Simulation summary

- SrPdIn (Pnma), Pt substituting for Pd, 1 in 8: SOGGA11 DOS near EF (about ±0.4 eV) 0.528 states/eV per atom
- LaPd₄Ga (Cmmm), Sn(Ga) defect, 12.5% Sn doping: LDA DOS near EF (about ±0.4 eV) 0.384 states/eV per atom
- TlGaO₂ (C2/m), Zn(Ga) defect, 1 in every 6 substituted: r2SCAN a 10.44 Å, b lattice parameter 3.485 Å, c lattice constant 7.611 Å, average bond length at the dopant site (5 nearest neighbors) 2.050 Å, atomic volume change ΔΩ/Ω0 -6.571 %
- CsLiTeCl₆(112̄0) surface (P312), 6.6 Å thick: LDA ionization energy 6.40 eV